Bi₂O₂Se [#139] ((100) plane strained biaxially by +2%) was studied in DFT-LDA (remark: without LO-TO splitting), where its ω_max(Γ) equals 440 1/cm.
Within DFT (PBEsol), Ge2Si [Imm2] is found to have a calculated direct band gap of 0.976 eV.
PbSnGe₃Si₃ [#6] ((001) plane strained biaxially by +1%) was studied in OFR2, where its average DOS within approximately ±0.2 eV of the Fermi level equals 0.046 states/eV per atom.
LuNbS2O2 [C2] was studied in DFT (PBEsol) (remark: doubtful), where its average electronic part of the relative permittivity equals 9.848 and its mean long-wavelength refractive index equals 3.138.